First-principles data

YNiP2 in I-4m2, (100) surface, 7.5 Å film
functional: PBEsol+DMFT
largest long-lived d-shell local moment in the paramagnetic state: 0.043 μB
largest instantaneous d-shell magnetic moment: 0.990 μB
quasiparticle mass enhancement: 1.065

Mg15Co in P-6m2
functional: PBEsol+DMFT
largest long-lived d-shell local moment in the paramagnetic state: 0.479 μB
largest instantaneous d-shell magnetic moment: 1.319 μB

cubic PdCu4Sb in F-43m, cubic, Pt substitutional on Cu, substituted fraction x = 1/16
functional: PBEsol+DMFT
largest long-lived d-shell local moment in the paramagnetic state: 0.020 μB
largest instantaneous d-shell magnetic moment: 0.628 μB

D019 Fe3Ga
functional: PBEsol+DMFT
largest long-lived d-shell local moment in the paramagnetic state: 1.461 μB
largest instantaneous d-shell magnetic moment: 2.183 μB

hexagonal Hf3Zr3CoAl2 in P-62m, hexagonal
functional: PBEsol+DMFT
largest long-lived d-shell local moment in the paramagnetic state: 0.071 μB
largest instantaneous d-shell magnetic moment: 1.443 μB
quasiparticle mass enhancement: 1.025

cubic Ru9Zn7Sb8 in Fm-3m, cubic, Sn substitutional on Sb (4-fold site), substituted fraction x = 1/8
functional: PBEsol+DMFT
largest long-lived d-shell local moment in the paramagnetic state: 0.152 μB
largest instantaneous d-shell magnetic moment: 1.416 μB

monoclinic V2MoTe6 in C2/m, monoclinic, 2D sheet, number of layers: 1
functional: PBEsol+DMFT
largest long-lived d-shell local moment in the paramagnetic state: 0.277 μB
largest instantaneous d-shell magnetic moment: 1.924 μB
quasiparticle mass enhancement: 1.256

rhombohedral Mn3WO6 in R-3, rhombohedral, Mo substitutional on W (site 1 of 2), substituted fraction x = 1/4
functional: PBEsol+DMFT
remark: not the ground state
largest long-lived d-shell local moment in the paramagnetic state: 4.820 μB
largest instantaneous d-shell magnetic moment: 4.838 μB

tetragonal VCo4Al5 (1 0 1) surface in P4/mmm, tetragonal, 11.0 Å thick
functional: PBEsol+DMFT
largest long-lived d-shell local moment in the paramagnetic state: 1.065 μB
largest instantaneous d-shell magnetic moment: 2.068 μB
quasiparticle mass enhancement: 2.358

thortveitite-type Sc2Ge2O7 in C2/m, Cu substituting for Ge, 16.7% Cu
functional: PBEsol+DMFT
largest long-lived d-shell local moment in the paramagnetic state: 0.344 μB
largest instantaneous d-shell magnetic moment: 0.957 μB

trigonal Co2BiO6 in P-31m, trigonal
functional: PBEsol+DMFT
largest long-lived d-shell local moment in the paramagnetic state: 0.483 μB
largest instantaneous d-shell magnetic moment: 1.457 μB

trigonal Ta3Co6AsP5 in P31c, trigonal, long dopant–dopant distance
functional: PBEsol+DMFT
largest long-lived d-shell local moment in the paramagnetic state: 0.109 μB
largest instantaneous d-shell magnetic moment: 1.361 μB

cubic Cr12Ir3Rh in Fm-3, cubic
functional: PBEsol+DMFT
largest long-lived d-shell local moment in the paramagnetic state: 0.486 μB
largest instantaneous d-shell magnetic moment: 2.066 μB
quasiparticle mass enhancement: 1.453

Fe3Si in Fm-3m, Mn substituting for Fe (next to 4 Fe and 4 Si), 4.17% Mn
functional: PBEsol+DMFT
largest long-lived d-shell local moment in the paramagnetic state: 2.308 μB
largest instantaneous d-shell magnetic moment: 2.583 μB

cubic Mn6GeSn in Pm-3, cubic
functional: PBEsol+DMFT
largest long-lived d-shell local moment in the paramagnetic state: 3.433 μB
largest instantaneous d-shell magnetic moment: 3.605 μB

tetragonal Co3Si in I4/mmm, tetragonal
functional: PBEsol+DMFT
largest long-lived d-shell local moment in the paramagnetic state: 0.513 μB
largest instantaneous d-shell magnetic moment: 1.489 μB
quasiparticle mass enhancement: 1.679

Cs2P2MnSe6 in P21/c, As substituting for Se (site 2 of 3), 8.33% As
functional: PBEsol+DMFT
largest long-lived d-shell local moment in the paramagnetic state: 4.815 μB
largest instantaneous d-shell magnetic moment: 4.834 μB

tetragonal Hf2RhZn in P4/mmm, tetragonal
functional: PBEsol+DMFT
largest long-lived d-shell local moment in the paramagnetic state: 0.078 μB
largest instantaneous d-shell magnetic moment: 1.231 μB
quasiparticle mass enhancement: 1.038

tetragonal CaZrMn4Si4 in P4/mmm, tetragonal, Pb substitutional on Si (site 2 of 2), substituted fraction x = 1/16
functional: PBEsol+DMFT
largest long-lived d-shell local moment in the paramagnetic state: 1.998 μB
largest instantaneous d-shell magnetic moment: 2.630 μB

trigonal MoVS3Te in P3m1, trigonal, Fe substitutional on Mo (3-fold site), substituted fraction x = 1/6
functional: PBEsol+DMFT
largest long-lived d-shell local moment in the paramagnetic state: 0.722 μB
largest instantaneous d-shell magnetic moment: 1.959 μB

tetragonal Fe4CoSi (1 1 0) surface in P4/mmm, tetragonal, 7.9 Å thick
functional: PBEsol+DMFT
largest long-lived d-shell local moment in the paramagnetic state: 2.512 μB
largest instantaneous d-shell magnetic moment: 2.752 μB

Cu2MoO5 in C2/m
functional: PBEsol+DMFT
largest long-lived d-shell local moment in the paramagnetic state: 0.907 μB
largest instantaneous d-shell magnetic moment: 0.970 μB

monoclinic Ba2MnO3 in C2/c, monoclinic, N substitutional on O (site 2 of 4), substituted fraction x = 1/12
functional: PBEsol+DMFT
remark: not the ground state
largest long-lived d-shell local moment in the paramagnetic state: 4.758 μB
largest instantaneous d-shell magnetic moment: 4.784 μB

hexagonal Y6MnAs2 (10-10) surface in P-62m, hexagonal, 6.7 Å thick
functional: PBEsol+DMFT
largest long-lived d-shell local moment in the paramagnetic state: 2.364 μB
largest instantaneous d-shell magnetic moment: 3.007 μB
quasiparticle mass enhancement: 1.862